Calculated properties

Formula, Space group, Case, Theory, Remark, Result
dititanium nitride, P42/mnm, "calcium impurity atoms dissolved, chemical potentials bounded by the elemental phases or spontaneous vacancy formation, competing compounds not considered", PBEsol on r2SCAN geometries, the same calculation in r2SCAN missed its lab check, "equilibrium E_a for Ti-vacancy-assisted diffusion from the ground-state site, Ti-rich 6.16 eV; activation energy for Ti-vacancy-mediated diffusion at equilibrium under N-rich conditions, referenced to the most stable site 3.95 eV"
RuTi, Pm-3m, "magnesium impurity atoms dissolved, chemical potentials bounded by the elemental phases or spontaneous vacancy formation, competing compounds not considered", optB86b-vdW on r2SCAN geometries, the same calculation in r2SCAN missed its lab check; may not be converged with the cell's size; this route is in doubt, "activation energy for Ti-vacancy-mediated diffusion at equilibrium under Ru-rich conditions, referenced to the most stable site 4.83 eV; equilibrium E_a for Ti-vacancy-assisted diffusion from the ground-state site, Ti-rich 6.58 eV"
TiSi, Pnma, "dissolved Hf, rich limits set by the pure elements or spontaneous vacancies, ignoring other compounds", r²SCAN, this method missed its lab check, "equilibrium E_a for Ti-vacancy-assisted diffusion from the ground-state site, Ti-rich 6.88 eV; activation energy for Ti-vacancy-mediated diffusion at equilibrium under Si-rich conditions, referenced to the most stable site 5.27 eV"